First-principles data

Crystal  Space group  Case  Theory  Result
CsAlSeS  Ama2, orthorhombic  uniaxial strain ∥ [001]: +1%, transverse dimensions constant  r2SCAN meta-GGA  mean nearest-neighbour distance 2.634 angstrom; minimum first-shell coordination distance d_min of Cs 3.630 angstrom; maximum first-shell Cs–neighbour separation r_max 4.376 angstrom
ZnPb3S3Se  R3m, rhombohedral  lattice parameters set to SnPb3S3Se values  r2SCAN meta-GGA  mean nearest-neighbour distance 2.789 angstrom; mean distance d_avg of the 6 nearest atoms from the Zn site 2.825 angstrom
Ta2Ti2CN3  P3m1, trigonal  lattice parameters set to Ta2W2CN3 values  r2SCAN meta-GGA  mean nearest-neighbour distance 2.188 angstrom; mean distance d_avg of the 6 nearest atoms from the Ti site 2.198 angstrom
SnSi7  Cm  +1.6% biaxial strain in the (001) plane, other dimensions held  HSE06 hybrid DFT  mean nearest-neighbour distance 2.398 angstrom; minimum first-shell coordination distance d_min of Sn 2.545 angstrom; maximum first-shell Sn–neighbour separation r_max 2.608 angstrom
SrCu2  P6/mmm, hexagonal  lattice parameters set to SrZn2 values  GGA-PBEsol  mean nearest-neighbour distance 2.826 angstrom; mean distance d_avg of the 3 nearest atoms from the Cu site 2.580 angstrom
KGaSSe  R3m, rhombohedral  lattice parameters set to TlGaSSe values  r2SCAN+D3(BJ)  mean nearest-neighbour distance 2.736 angstrom; mean distance d_avg of the 4 nearest atoms from the K site 3.177 angstrom
Y4S2TeSeH4  C2/m, monoclinic  lattice parameters set to La4S2TeSeH4 values  r2SCAN meta-GGA  mean nearest-neighbour distance 2.580 angstrom; mean distance d_avg of the 3 nearest atoms from the Y site 2.382 angstrom
La5Ag  P4/mmm, tetragonal  +3% biaxial strain in (110), no Poisson relaxation  r2SCAN meta-GGA  mean nearest-neighbour distance 3.521 angstrom; minimum first-shell coordination distance d_min of Ag 3.293 angstrom; maximum first-shell Ag–neighbour separation r_max 3.360 angstrom
ordered BiTeSe0.5S0.5  P-1, triclinic  lattice parameters set to Sb2Te2SeS values  GGA-PBEsol  mean nearest-neighbour distance 2.693 angstrom; Bi-site bond distance averaged over the first neighbor shell 2.959 angstrom
SrInClBr2  P2_1/m, monoclinic  +2.4% biaxial strain in (001), no Poisson relaxation  r2SCAN meta-GGA  mean nearest-neighbour distance 3.055 angstrom; minimum first-shell coordination distance d_min of Sr 2.972 angstrom; maximum first-shell Sr–neighbour separation r_max 3.201 angstrom
AlLa2Y  P4/mmm, tetragonal  lattice parameters set to MgLa2Y values  GGA-PBEsol  mean nearest-neighbour distance 3.442 angstrom; mean distance d_avg of the 14 nearest atoms from the Al site 3.670 angstrom
LaIr2  Fd-3m  on the lattice of NdIr2  GGA-PBEsol  mean nearest-neighbour distance 2.816 angstrom; mean distance d_avg of the 16 nearest atoms from the La site 3.157 angstrom